Calculated properties

Compound, Space group, System, Method, Remark, Result
clean (0001) surface of Ru, -, "reaction Pt(MeCp)Me3 → C9H15Pt* + H* (dissociative adsorption), 1.01 nm² cell", RPBE//r2SCAN+rVV10, not checked against measurements, "adsorption energy before reaction, E(adsorbed) − E(separated) 0.61 eV; reaction energy ΔE, separated reactants → product 0.19 eV; E(product, best site found) − E(separated reactants) 0.05 eV"
"antipolar orthorhombic (Pbca) HfO2 with La on 6.25% of the cation sites, Al on 6.25% of the cation sites and compensating vacancies on 3.12% of the O sites", -, "stress-free, one quasi-random Hf28La2Al2O62 cell", r2SCAN+rVV10, not checked against measurements, calculated VBM–CBM gap (counting any defect levels) 4.45 eV
"In-Ga-Zn oxide (amorphous, 3:1:2 metal atomic ratio)", -, "Zn atom (bonded to 4 O; 3.31 Å from the defect) at interstitial H (charge +1; as a hydroxyl; nearest metals Zn at 2.3 Å, Ga at 2.4 Å, Zn at 2.7 Å, In at 2.8 Å and Ga at 2.9 Å)", DFT (r2SCAN), "such values missed their lab check; a learned potential made the glass; the sign means little, as η is near 1", zinc-67 quadrupolar coupling C_Q -21.8 MHz; quadrupolar asymmetry 0.94
BN, F-43m, "P on N's site next to a vacancy of N, in the lowest form on its migration path", DFT-PBEsol, not checked against measurements, "relaxation volume for q = +1, EF at the VBM 8.9 Å3; Ω_rel for q = +1 with EF at the conduction-band minimum 9.3 Å3"
gaseous MnBr, -, name: manganese monobromide, ωB97X-D3(BJ), -, d(Mn–Br) 2.385 Å
a-SiO2 (4.1 OH/nm²), -, "reaction [C2F3O2]* + Ru(tmm)(CO)3 → [C2F3O2]Ru(tmm)(CO)2* + CO (Ru(tmm)(CO)3 = tricarbonyl(trimethylenemethane)ruthenium) at a full inhibitor layer of CF3COOH (bound by CF3COOH + OH* → C2O2F3* + H2O; 3.4 per nm²), 1.45 nm² cell, gas at 10 Pa", transition-state theory on optB88-vdW//r2SCAN+rVV10, not checked against measurements; an unconfirmed saddle; one patch of a glass that a learned potential made; the slab has a lower form; with estimated vibrations, "log10 of the net rate per site in s⁻¹ at 150 °C, ignoring competing reactions -14.6; log10 of the net rate per site in s⁻¹ at 250 °C, ignoring competing reactions -12.1; log10 of the net rate per site in s⁻¹ at 350 °C, ignoring competing reactions -10.4"
"TiO2 (rutile phase, 16-f.u. supercell, 1 Ti replaced with Hf)", -, "stress-free, space group Fmmm", r2SCAN+rVV10, not checked against measurements, Hf effective coordination number 6; greatest distance of any Hf atom from its ideal site 0.00 Å; greatest distance of any O atom from its ideal site 0.11 Å
isolated neutral Tc–W diatomic system, -, "lowest electronic state found, the interaction energy over the bare nuclei's repulsion", scalar-relativistic r2SCAN, "not checked against measurements; r2SCAN's free Tc atom has a configuration that isn't the lowest in CCSD(T); lacks spin-orbit coupling, which matters here", screening function at an interatomic distance of 1.1 Å 0.00306; screening function at an interatomic distance of 1.2 Å 0.00195; screening function at an interatomic distance of 1.3 Å 0.00119; screening function at an interatomic distance of 1.4 Å 0.000675; screening function at an interatomic distance of 1.5 Å 0.000334; screening function at an interatomic distance of 1.6 Å 0.000114
amorphous In-Ga-Zn oxide (In:Ga:Zn = 3:1:1), -, "Ga atom (with a share of the trapped electrons; neighbours O at 1.87, 1.90 and 1.91 Å; nearest metal In at 2.73 Å; 1.7 Å from the defect) at an O vacancy (charge 0; the missing O was bonded to 2 In, 1 Ga and 1 Zn; nearest metals In at 1.4 Å, Ga at 1.7 Å, Zn at 2.5 Å, In at 2.5 Å and In at 3.7 Å)", DFT (r2SCAN), not checked against measurements; a learned potential made the glass; with the core hole its sign may differ, "initial-state Ga 1s core-level shift (CLS) from the mean Ga binding energy in the defect-free film 0.06 eV; initial-state contribution to the Ga 1s binding energy shift, referenced to the same atom with no defect present 0.19 eV"
the aqueous cleavage of the Si-O bond of SiH2(OH)-OSiH3 (a cluster model of hydrogen silsesquioxane) by HF with H3O⁺, -, "3 further explicit waters, etchant at 1 mol/L, its parts already together, associative path", PBE0-D3(BJ)/SMD//B3LYP-D4, this method missed its lab check, "ΔG‡(25 °C, largest rise from reactants or any earlier minimum) 60.2 kJ/mol; log10 of the Eyring rate constant per bond (s⁻¹) at 25 °C and 1 M preassociated etchant 2.2"
reaction SiH2Cl* → SiH2* + Cl* on Si-terminated ZrSi2(021) (axes c < a < b), -, -, rev-vdW-DF2, "the barrier may be too low, as DFT didn't follow the whole path", "Si-Cl bond length in the transition state (breaking bond) 2.65 Å; imaginary frequency of the transition state (magnitude, rigid slab) 57 cm-1; net Bader charge on the adsorbate in the activated complex -0.67 e; zero-point energy correction to the forward activation energy -0.03 eV"
an isolated pair of neutral Ne and Sr atoms, -, "lowest electronic state found, head-on collision, by centre-of-mass energy", scalar-relativistic CCSD(T), not checked against measurements, turning-point distance for a collision energy of 1000 eV 0.4613 Å; turning-point distance for a collision energy of 3000 eV 0.301 Å
gas-phase ligand exchange Cu(iPr-amd) + AlH(CH3)2 → CuH + Al(iPr-amd)(CH3)2, -, "iPr-amd: N,N'-diisopropylacetamidinate", ωB97M-V//ωB97X-D3(BJ), not checked against measurements, enthalpy change from reactants to products at 298 K -149.5 kJ/mol; Gibbs free energy change for the reaction at 100 °C and 1 bar -134.1 kJ/mol; Gibbs free energy change for the reaction at 200 °C and 1 bar -130.1 kJ/mol; Gibbs free energy change for the reaction at 300 °C and 1 bar -126.1 kJ/mol; Gibbs free energy change for the reaction at 400 °C and 1 bar -122.2 kJ/mol
"freestanding (011)-oriented HfO2 thin film 8 cation layers thick, cut from the ferroelectric orthorhombic Pca2_1 phase", -, "polar axis c, with 2 × (OH⁻ added on the positive face and H⁺ added on the negative face) per 37 Å² cell", r2SCAN on r2SCAN+rVV10 geometries, "not checked against measurements; includes the effect of the field from its faces' net charge; it may have no barrier to the lower form; rough, as the bare film leaves this phase; only metastable", "H2O adsorption energy per pair of charges placed on the faces, relative to the clean slab (negative if exothermic) -0.826 eV"
W on Ga's site with added H near the interface of amorphous Al2O3 on amorphous InGaZnO4, -, 0.5 Å into the amorphous InGaZnO4 from interface 1, hybrid DFT (HSE06), one site in one model; a metastable level; the glass itself may hold the carrier; the passivant doesn't stay bonded at the defect; includes a wider rearrangement of the stack; this method missed its lab check, (+3/+2) charge transition level above the VBM of amorphous InGaZnO4 2.34 eV
FSG (SiOF) with 7 at.% F (modeled as Si36F8O68), -, "reaction Si-F + HF → Si-F + HF of one molecule with one Si-F bond, at one 1.59 Å bond picked for a low product, with the attacked Si bonded to 1 F and 3 O, and the leaving F to 1 Si, with the molecule beside it, before it reacts", r2SCAN+rVV10, the glass is a bond-switching model, net atomic charge on the attacked Si (Bader) 3.27 e; Bader charge q(F) of the leaving atom -0.86 e; Bader charge on the F atom of the molecule -0.80 e; Bader charge on the transferred H atom 0.78 e